r2SCAN gives Y3Si6N11 (P4bm) (at 6 GPa) a computed VBM–CBM gap of 3.48 eV.